Calculated properties

(001) scheelite-type lead tungstate surface [I41/a], 6.1 Å thick layer | DFT-PBEsol (remark: doubtful: it includes the strain energy of another functional's geometry) | surface formation energy: 0.32 J/m^2
K4ZnP2 [R-3m], neutral zinc-site vacancy, (0001) biaxial strain ε = +1%, 28-atom cell, relative to the pure elements | DFT-r2SCAN (remark: doubtful: it includes the strain energy of another functional's geometry) | formation energy: 2.09 eV